DFT results

A Cl atom (bonded to 3 Ru of the surface) of reacted AlCl3 (split into AlCl2 (on Ru) and Cl (on Ru)) on bare Ru(0001) slab (coverage 0.99 per nm²) was studied in r²SCAN+rVV10 (remark: other products may be lower), where its shortest bond length Cl-Ru (to the surface) equals 2.46 Å, its longest bond length Cl-Ru (to the surface) equals 2.48 Å and its height above the adsorbate-free surface's top heavy atom equals 1.9 Å.